According to PBEsol on HSE06 geometries, a Nb-for-Hf substitution in m-hafnium(IV) oxide (charge 0, spin 1/2, about C1 symmetry, nucleus: Hf with 7 O at 2.05 to 2.25 Å, 3.45 Å from the atom with the most spin) (remark: hardly checked against measurements for such a metal; the isotropic part lacks core polarization) has a ¹⁷⁷Hf Fermi contact hyperfine interaction of 8.28 MHz and a ¹⁷⁷Hf anisotropic hyperfine parameter b (A∥ = a + 2b) of -0.22 MHz.